DFT results

According to DFT-r2SCAN, an O vacancy in amorphous In-W oxide (In:W = 14:1) (Fermi level at the conduction band minimum, against ½O2) (remark: a learned potential made the glass; not checked against measurements; single trapped electrons weren't searched, and may be lower in hybrids) has a formation energy standard deviation among defect sites, charge +2 of 0.47 eV.

At the DD-PBE0 level, V_O defect in amorphous In-Sn oxide, In/Sn = 5/1 (Fermi level at the conduction band minimum, against ½O2) (remark: a learned potential made the glass; not checked against measurements) shows a formation energy standard deviation among defect sites, charge +2 of 0.68 eV.

At the HISS level, Cl at an interstitial site in amorphous In-Ga-Zn oxide (In:Ga:Zn = 2:3:1 at. ratio) (Fermi level at the conduction band minimum, against ½Cl2) (remark: a learned potential made the glass; not checked against measurements) shows a formation energy standard deviation among defect sites, charge -1 of 0.76 eV.

At the DFT-HSE06 level, hydrogen interstitial (H_i) in amorphous In-Sc oxide with In:Sc = 5:1 (Fermi level at the conduction band minimum, against ½H2) (remark: a learned potential made the glass; not checked against measurements; some of its traps are shallow in r2SCAN, and may ionise in a larger cell) shows a formation energy standard deviation among defect sites, charge -1 of 0.47 eV.

According to HISS, an O vacancy holding one H in amorphous In-Ge oxide (In:Ge = 5:1) (Fermi level at the conduction band minimum, against ½O2 and ½H2) (remark: a learned potential made the glass; not checked against measurements; some of its traps are shallow in r2SCAN, and may ionise in a larger cell) has a formation energy standard deviation among defect sites, charge -1 of 0.84 eV.

According to HISS, an O vacancy holding one H in amorphous In-Sn-Zn oxide (In:Sn:Zn = 1:1:1) (Fermi level at the conduction band minimum, against ½O2 and ½H2) (remark: a learned potential made the glass; not checked against measurements) has a formation energy standard deviation among defect sites, charge +1 of 0.32 eV.

At the DFT-r2SCAN level, V_O defect in amorphous Ga-Zn oxide, Ga/Zn = 1/2 (Fermi level at the conduction band minimum, against ½O2) (remark: a learned potential made the glass; not checked against measurements) shows a formation energy standard deviation among defect sites, charge +2 of 0.57 eV.

At the HISS level, Cl occupying the oxygen site in underdense a-InGaZnO4 (ρ = 5.24 g cm⁻³) (Fermi level at the conduction band minimum, against ½Cl2 and ½O2) (remark: a learned potential made the glass; not checked against measurements) shows a formation energy standard deviation among defect sites, charge +1 of 0.29 eV.